Calculated properties

ωB97M-V/SMD//B3LYP-D4 with 12 explicit outer waters gives the single-electron reduction [TiCl3(OH)(H2O)2] → [TiCl3(OH)(H2O)2]⁻ in aqueous solution (remark: the method's mean absolute error on like measurements is 0.19 V) a standard reduction potential E° versus the standard hydrogen electrode of 0.27 V.

PBE0-D3(BJ)/SMD//B3LYP-D4 with no outer waters gives the aqueous half-reaction [TiOCl2(OH)2]²⁻ + H2O + H⁺ + e⁻ ⇌ [TiCl2(OH)3(H2O)]²⁻ (remark: the same calculation in ωB97M-V/SMD missed its lab check; the method's mean absolute error on like measurements is 0.38 V) a standard reduction potential E° versus the standard hydrogen electrode of -0.55 V.

ωB97M-V/SMD//B3LYP-D4 with no outer waters predicts that the 1e⁻/1H⁺ reduction of [WO2F4]²⁻ to [WOF4(OH)]²⁻ in water (remark: this method missed its lab check; the method's mean absolute error on like measurements is 0.49 V) has a standard reduction potential E° versus the standard hydrogen electrode of -0.42 V.

LC-ωPBE-D3(BJ)/SMD//B3LYP-D4 with no outer waters predicts that the aqueous half-reaction [WO2Cl(OH)3]²⁻ + H⁺ + e⁻ ⇌ [WOCl(OH)4]²⁻ (remark: the same calculation in ωB97M-V/SMD missed its lab check; the method's mean absolute error on like measurements is 0.44 V) has a standard reduction potential E° versus the standard hydrogen electrode of -0.46 V.

r2SCAN-D4/SMD//B3LYP-D4 with 12 explicit outer waters predicts that the aqueous half-reaction [Co(C10H12N2O8)]⁻ + H2O + e⁻ ⇌ [Co(C10H12N2O8)(H2O)]²⁻ (ligand, in any protonation state: ethylenediaminetetraacetate) (remark: the method's mean absolute error on like measurements is 0.30 V) has a standard reduction potential E° versus the standard hydrogen electrode of -0.13 V.

PBE0-D3(BJ)/SMD//B3LYP-D4 with 12 explicit outer waters gives the aqueous [GeF2(OH)2(H2O)2]/[GeF2(H2O)] couple, [GeF2(OH)2(H2O)2] + 2 H⁺ + 2 e⁻ ⇌ [GeF2(H2O)] + 3 H2O (remark: the method's mean absolute error on like measurements is 0.19 V) a standard reduction potential E° versus the standard hydrogen electrode of -0.05 V.

ωB97M-V/SMD//B3LYP-D4 with no outer waters predicts that the reduction [WOF2(OH)2]⁻ + H2O + H⁺ + e⁻ = [WF2(OH)3(H2O)]⁻ in aqueous solution (remark: this method missed its lab check; the method's mean absolute error on like measurements is 0.49 V) has a standard reduction potential E° versus the standard hydrogen electrode of -1.06 V.

DLPNO-CCSD(T)/CBS//B3LYP-D4 plus ωB97M-V/SMD solvation with no outer waters gives the aqueous half-reaction [TeO2(OH)4]²⁻ + 2 H⁺ + 2 e⁻ ⇌ [TeO3]²⁻ + 3 H2O (remark: the same calculation in ωB97M-V/SMD missed its lab check; the method's mean absolute error on like measurements is 0.29 V) a standard reduction potential E° versus the standard hydrogen electrode of 1.06 V.

PBE0-D3(BJ)/SMD//B3LYP-D4 with no outer waters predicts that the 2-electron reduction of aqueous [GeF2(OH)4]²⁻, with uptake of 2 H⁺, to [GeOF2]²⁻ and 3 H2O (remark: the same calculation in ωB97M-V/SMD missed its lab check; the method's mean absolute error on like measurements is 0.38 V) has a standard reduction potential E° versus the standard hydrogen electrode of -0.38 V.

PBE0-D3(BJ)/SMD//B3LYP-D4 with no outer waters predicts that the 1e⁻/1H⁺ reduction of [MoOCl2(OH)3]²⁻ to [MoCl2(OH)4]²⁻ in water (remark: the same calculation in ωB97M-V/SMD missed its lab check; the method's mean absolute error on like measurements is 0.38 V) has a standard reduction potential E° versus the standard hydrogen electrode of -0.10 V.

PBE0-D3(BJ)/SMD//B3LYP-D4 with no outer waters and a literature proton hydration energy gives the aqueous half-reaction [WO2F(OH)(H2O)2] + e⁻ ⇌ [WOF(OH)3]⁻ + H2O (remark: the same calculation in ωB97M-V/SMD missed its lab check; the method's mean absolute error on like measurements is 0.38 V) a standard reduction potential E° versus the standard hydrogen electrode of -0.61 V.

ωB97M-V/SMD//B3LYP-D4 with 12 explicit outer waters plus a DLPNO-CCSD(T) correction found without them gives the half-cell reaction [GeF2(OH)3]⁻ + 2 H⁺ + 2 e⁻ ⇌ [GeF2(OH)]⁻ + 2 H2O (aqueous) (remark: the method's mean absolute error on like measurements is 0.08 V) a standard reduction potential E° versus the standard hydrogen electrode of -0.16 V.

ωB97M-V/C-PCM//B3LYP-D4 with no outer waters and a literature proton hydration energy predicts that the aqueous [Ru(HO2)2(H2O)4]²⁺/⁺ couple (ligand, in any protonation state: peroxide) (remark: the same calculation in ωB97M-V/SMD missed its lab check; a ligand is largely a radical, so the oxidation state is only formal) has a standard reduction potential E° versus the standard hydrogen electrode of 2.10 V.

ωB97M-V/C-PCM//B3LYP-D4 with no outer waters gives aqueous [TiCl(OH)3(H2O)2] + H⁺ + e⁻ ⇌ [TiCl(OH)2(H2O)3] (remark: the same calculation in ωB97M-V/SMD missed its lab check) a standard reduction potential E° versus the standard hydrogen electrode of -0.14 V.

ωB97M-V/SMD//B3LYP-D4 with 12 explicit outer waters plus a DLPNO-CCSD(T) correction found without them predicts that the aqueous half-reaction [PtCl(OH)3(H2O)2] + 2 e⁻ ⇌ [PtCl(OH)3]²⁻ + 2 H2O (remark: the method's mean absolute error on like measurements is 0.08 V) has a standard reduction potential E° versus the standard hydrogen electrode of 0.48 V.

ωB97M-V/SMD//B3LYP-D4 with 12 explicit outer waters predicts that the single-electron reduction [TiF4(H2O)2] → [TiF4(H2O)2]⁻ in aqueous solution (remark: the method's mean absolute error on like measurements is 0.19 V) has a standard reduction potential E° versus the standard hydrogen electrode of 0.04 V.

PBE0-D3(BJ)/SMD//B3LYP-D4 with no outer waters and a literature proton hydration energy predicts that the one-electron reduction of the dication [Cu(NH2OH)3(H2O)3]²⁺ in water, yielding the monocation [Cu(NH2OH)3]⁺ plus 3 free H2O (ligand, in any protonation state: hydroxylamine) (remark: the same calculation in ωB97M-V/SMD missed its lab check; the method's mean absolute error on like measurements is 0.38 V) has a standard reduction potential E° versus the standard hydrogen electrode of 0.40 V.

LC-ωPBE-D3(BJ)/SMD//B3LYP-D4 with no outer waters and a literature proton hydration energy predicts that the aqueous half-reaction [Cu(C7H4O3)(H2O)4] + e⁻ ⇌ [Cu(C7H5O3)(OH)]⁻ + 3 H2O (ligand, in any protonation state: salicylate) (remark: the same calculation in ωB97M-V/SMD missed its lab check; the method's mean absolute error on like measurements is 0.44 V) has a standard reduction potential E° versus the standard hydrogen electrode of 0.42 V.

r2SCAN-D4/SMD//B3LYP-D4 with 12 explicit outer waters gives the aqueous half-reaction [CuF4(H2O)2]⁻ + e⁻ ⇌ [CuF4(H2O)]²⁻ + H2O (remark: the method's mean absolute error on like measurements is 0.30 V) a standard reduction potential E° versus the standard hydrogen electrode of 1.61 V.

ωB97M-V/SMD//B3LYP-D4 with no outer waters and a literature proton hydration energy predicts that the aqueous half-reaction [WOF5]⁻ + e⁻ ⇌ [WOF5]²⁻ (remark: this method missed its lab check; the method's mean absolute error on like measurements is 0.49 V) has a standard reduction potential E° versus the standard hydrogen electrode of -0.21 V.

r2SCAN-D4/SMD//B3LYP-D4 with 12 explicit outer waters gives the aqueous half-reaction [Ce(C2H6O7P2)(H2O)7]²⁺ + e⁻ ⇌ [Ce(C2H6O7P2)(H2O)6]⁺ + H2O (ligand, in any protonation state: 1-hydroxyethane-1,1-diphosphonate) (remark: the method's mean absolute error on like measurements is 0.30 V; Ce's f orbital was held fixed, which can move it by several kJ/mol) a standard reduction potential E° versus the standard hydrogen electrode of 0.93 V.

LC-ωPBE-D3(BJ)/SMD//B3LYP-D4 with no outer waters and a literature proton hydration energy gives the couple [WOCl(OH)3(H2O)]⁻(aq)/[WCl(OH)5]²⁻(aq) (remark: the same calculation in ωB97M-V/SMD missed its lab check; the method's mean absolute error on like measurements is 0.44 V) a standard reduction potential E° versus the standard hydrogen electrode of -1.48 V.

PBE0-D3(BJ)/SMD//B3LYP-D4 with no outer waters and a literature proton hydration energy predicts that the aqueous half-reaction [Te(OH)6] + 2 e⁻ ⇌ [TeO3]²⁻ + 3 H2O (remark: the same calculation in ωB97M-V/SMD missed its lab check; the method's mean absolute error on like measurements is 0.38 V) has a standard reduction potential E° versus the standard hydrogen electrode of 0.17 V.